First-principles data

Calculations on monoclinic Ca<sub>4</sub>Mg<sub>2</sub>Te<sub>5</sub>S [C2/m] with DFT (PBEsol) (remark: doubtful: the cell and its end members may not have kept one structure) yield a Ca<sub>2</sub>MgS<sub>3</sub>–Ca<sub>2</sub>MgTe<sub>3</sub> mixing energy (Immm endmembers as reference) of 29.29 meV/atom.